DFT results

| crystal | case | theory | remark | arithmetic mean of the Br-C ICOHP over added Br atoms bonded to 1 C [eV] | ICOBI_avg (Br–C) for added Br with 1 Br–C bonds |
|---|---|---|---|---|---|
| diamond(100)-(2×1), with one H on each dimer atom, after replacing 15.8 H per nm² by Br | 1.01 nm² cell | r²SCAN+rVV10 | a rebuilt layer, which a real surface needn't reach; from a provisional projection | -6.67 | 0.93 |